First-principles data

Formula	Space group	Case	Method	Remark	Result
diamond cubic Si	Fd-3m	interstitial vanadium (V, which isn't a vacancy), charge +2, spin 3/2, about Td symmetry, nucleus: Si with 4 Si at 2.34 to 2.42 Å and 1 V at 2.48 Å, 2.48 Å from the atom with the most spin, mean of 4 alike	PBEsol on HSE06 geometries	the isotropic part lacks core polarization	isotropic hyperfine interaction with the ²⁹Si nucleus 6.47 MHz; anisotropic ²⁹Si hyperfine constant b (A∥ = a + 2b) 0.05 MHz
gaseous Cu(NH2)	-	name: amidocopper	binary-encounter-Bethe (BEB) theory on Hartree-Fock orbitals with an ωB97M-V threshold	not checked against measurements; Hartree-Fock's electronic state may differ from DFT's	total EI cross section (70 eV) 5.94 Å²; total EI cross section (100 eV) 6.11 Å²; total EI cross section (200 eV) 5.52 Å²; total EI cross section (500 eV) 3.76 Å²; total EI cross section (1000 eV) 2.46 Å²
otherwise H-terminated GaN(0001)	-	reaction AlCl3(g) + NH2* → NH(AlCl2)* + HCl(g) (exchange with a surface group; the two bonds swap partners) at a surface Ga atom, θ(H) = 3/4, H adsorbed on a neighbouring Ga atom, in-plane cell area 1.05 nm²	ωB97M-V//r²SCAN+rVV10	not checked against measurements; the surface rearranged as it relaxed	energy of adsorption before reaction, with negative values for bound states -2.78 eV; reaction energy ΔE, separated reactants → separated products -0.51 eV; product-complex energy relative to the separated reactants (products adsorbed, not yet desorbed) -0.75 eV; desorption energy of the volatile product 0.25 eV
electron-induced cleavage of a free Pt(CO)$_{2}$(OH$_{2}$) molecule into neutral Pt(CO)(OH$_{2}$), the CO⁺ fragment ion and 2 outgoing electrons	-	-	ωB97M-V//ωB97X-D3(BJ)	not checked against measurements	thermochemical threshold E$_{th}$(0 K) 15.07 eV
Cu$_{2}$O(100) with bridging OH at an areal density of 5.6/nm², standing in for copper's native oxide	-	MoCl5 adsorbed on a full inhibitor layer of ethanol (bound by EtOH + OH* → C2H5O* + H2O; 5.6 per nm²), less one molecule per cell,, lateral cell area: 1.43 nm²	transition-state theory on optB88-vdW//r²SCAN+rVV10	not checked against measurements; with estimated vibrations	Arrhenius activation energy of molecular desorption at 400 °C 1.37 eV; common logarithm of k$_{des}$ in s⁻¹ for the molecularly adsorbed species leaving intact at 250 °C 4.2; common logarithm of k$_{des}$ in s⁻¹ for the molecularly adsorbed species leaving intact at 400 °C 7.2; common logarithm of k$_{des}$ in s⁻¹ for the molecularly adsorbed species leaving intact at 550 °C 9.1
α-Si$_{3}$N$_{4}$	P31c, No. 159	interstitial palladium atom ($\mathrm{Pd_{i}}$), Δμ$_{i}$ = 0 for all elements, relative to the elemental phases	hybrid DFT (HSE06)	a lower state may be missing; a hybrid suits this metal reservoir poorly; not checked against measurements	charge-state -4 formation energy (E$_{F}$ at the VB maximum) 24.74 eV
tin–barium neutral-atom pair in isolation	-	spin treatment: unrestricted, state: lowest found	scalar-relativistic Hartree-Fock	unlike r2SCAN's	2M_S at R = 0.35 Å 2; 2M_S at R = 0.6 Å 4; 2M_S at R = 2.4 Å 2; 2M_S at R = 2.6 Å 4
gaseous Re(O)Me	-	name: methyloxorhenium	r²SCAN-D4//ωB97X-D3(BJ)	-	E$_{el}$(quintet) − E$_{el}$(triplet) 0.09 eV
rock-salt MgO supercell with 4 of its 16 Mg atoms replaced by Be	-	single SQS, (111) film under +2% biaxial strain, space group P1	DFT (PBEsol)	not checked against measurements; for one orientation of the dopants	ΔE$_{strain}$ relative to the unstrained structure 13.4 meV per formula unit; avg. in-plane stress (tensile +, compressive −) 5.7 GPa
In-substituted Ge (Fd-3m, dopant site fraction 3.12%, dopant density 1.4×10²¹ cm⁻³)	-	periodic charge-neutral doping, pristine r2SCAN lattice constants, SOC not included, using the L-valley conduction band edge	DFT (r2SCAN)	not checked against measurements	energy shift of the top of the valence band on doping, with the cores of the host atoms lined up 0.213 eV; Bloch character retained by the valence band edge 92 %; projection of the VBM state onto In 5.7 %; CBM shift upon doping, with host-core alignment 0.115 eV; retained spectral weight at the conduction band minimum (CBM) 91 %; In-projected weight of the conduction-band edge 1.6 %
product complex of the gas-phase ligand exchange Rh(acac)(cod) + BH3 → RhH(cod) + BH2OC(CH3)(CHC(CH3)(O))	-	singlet; acac: acetylacetonate, cod: 1,5-cyclooctadiene	PBE0-D3(BJ)//ωB97X-D3(BJ)	not checked against measurements	ΔH(298 K) relative to separated reactants -126.1 kJ mol⁻¹
Ti at the Rh/TaN coincidence phase boundary, (111) plane of Rh against the Ta-terminated (0001) plane of WC-type TaN	-	1.00 nm² of interface per solute atom, surface cell ratio 16:13, relative rotation 13.9°, residual TaN strain 1.5% / 1.5%	DFT (r2SCAN)	not checked against measurements; an idealized interface, with no sites tried inside the TaN	segregation energy at the most stable site, relative to a substitutional site in bulk Rh (negative = favorable segregation) 0.19 eV
amorphous In-Ga-Zn oxide (In:Ga:Zn = 3:2:1)	-	O atom (neighbours Ga at 1.82 Å (which has 4 O), Ga at 1.93 Å (4 O), In at 2.08 Å (5 O); 2.7 Å from the defect) at an O vacancy (charge +2; the missing O was bonded to 2 In and 1 Ga; nearest metals In at 2.0 Å, In at 2.4 Å, Ga at 2.6 Å, Ga at 3.0 Å and Ga at 3.4 Å)	DFT (r2SCAN)	such values missed their lab check; a learned potential made the glass	¹⁷O quadrupolar coupling constant C_Q 5.36 MHz; η$_{Q}$ 0.25
O vacancy with two H inside, in amorphous InGaZnO (cation ratio In:Ga:Zn = 3:1:2)	-	7 sampled electron trap sites, E$_{F}$ at the CBM	HSE06 (relaxed in HSE06)	a learned potential made the glass; not checked against measurements	proportion of sites with equilibrium charge state +2 100 %
H interstitial solute at the (111) TB in MnP-type NiSi	-	one segregated atom for every 1.14 nm² of boundary	DFT (r2SCAN)	not checked against measurements	segregation energy of the most favorable segregation site, with respect to an interstitial site in bulk NiSi (negative for binding) -0.81 eV
free-standing (001) slab of monoclinic (P21/c) Hf$_{0.5}$Zr$_{0.5}$O$_{2}$ with 6 cation layers	-	plane-by-plane Hf/Zr ordering, uncovered surfaces	one-shot HSE06 on r²SCAN+rVV10 orbitals and geometries	not checked against measurements; the k-mesh can miss a band edge	electron affinity from the bulk band edge for the surface with the higher vacuum level 2.95 eV; electron affinity measured from the bulk E$_{C}$ to the lower of the two surface vacuum levels 2.85 eV